GFN1-xTB (tight binding) gives Ge₉Si [R3m] (-2% uniaxial strain along [11-20]) a volume of 23.9 Å³/atom.